At the HSEsol level, a sheet of SnGe3N2Br2 (remark: doubtful) shows a conduction band minimum below the vacuum level of 4.43 eV. At the PET-OMAD-S (machine-learned potential) level, Ti4PdPt3Si4 (P-43m) shows a V/N of 16.5 Å3/atom. According to DFT-PBE, a neutral indium antisite on the zinc site in ZnInAlS4 (R3m) (supercell of 28 atoms) has an average nearest-neighbor outward relaxation at the defect site of 0.101 angstrom and a maximum host-atom displacement of 0.214 angstrom. According to optB88-vdW, the (010) surface of PtGe2 (Pnnm) (9.3 Å film) has a surface formation energy of 1.19 J/m². According to PET-OMat-S (machine-learned potential), the (010) TaWMoP3 surface (Amm2) (8.1 Å thick film) has a surface formation energy of 2.28 J/m². At the DFT-PBEsol level, a neutral N vacancy in Ti2CN (P4/mmm) (32-atom cell, from the pure elements) shows an E_form of 2.99 eV. At the DFT-PBE level, a neutral antimony-site vacancy (3-fold site) in a sheet of Sb2STe2 (supercell of 35 atoms) shows a calculated largest E_g near the Fermi energy of 0.915 eV and a calculated E_LUMO − E_HOMO of 0.000 eV. At the HSE06@PBE level, a nanosheet of WSeS (P-3m1) (2-layer) shows an ionization energy of 5.79 eV. According to DFT (r2SCAN), the (11-20) surface of ZrWN2 (P-6m2) (7.3 Å film) has a mean density of states in a window of roughly ±0.2 eV centred on E_F of 0.267 states/eV per atom. According to DFT (r2SCAN), an arsenic dopant on a selenium site (next to 3 Zn) in a sheet of ZnBi2Se4 (As doping level: 25%) has a calculated largest E_g near the Fermi energy of 1.014 eV and a calculated E_LUMO − E_HOMO of 0.000 eV. At the DFT (LDA) level, a sheet of TaWTe4 (Cm) (2 layers) shows a mean density of states in a window of roughly ±0.2 eV centred on E_F of 0.544 states/eV per atom. At the DFT-PBEsol level, the (11-20) ZrTi2C surface (P6_3/mmc) (4.5 Å thick film) shows a mean density of states in a window of roughly ±0.2 eV centred on E_F of 1.121 states/eV per atom.